Computed values

formula, symmetry, case, method, enthalpy of formation [eV per atom]
Co2Fe6V3O20P, C2, -, r2SCAN+U, -1.94
Ti5NiMg2N8, C2/m, -, DFT-r2SCAN, -1.49
AlMn3NbTi, P6_3mc, -, DFT-r2SCAN, -0.20
Ru3P4, I4_122, -, r2SCAN+rVV10, -0.42
K4Mo2O5(O2)3, P1, no spin, r2SCAN+rVV10, -1.77
Zr3O, C2/m, -, DFT-r2SCAN, -1.48
Fe2Sr2AsO3, P4/nmm, -, DFT-r2SCAN, -1.97
NbPTe3Se, Cmmm, -, r2SCAN+rVV10, -0.28
Co2LaAs3, Pmmn, -, r2SCAN+rVV10, -0.67
RuCu2Te3, C2/m, -, r2SCAN+rVV10, -0.07
VNiCl6, R3, -, r2SCAN+U, -1.14
Mn2Pd, I4/mmm, -, DFT-r2SCAN, -0.34
K4S2CO3, Amm2, -, DFT-r2SCAN, -1.53
FeIrPt2, I4/mmm, -, DFT-r2SCAN, -0.12
RhBF6, P-1, -, DFT-r2SCAN, -2.38
CdZn4Te5, I-4, -, DFT-r2SCAN, -0.56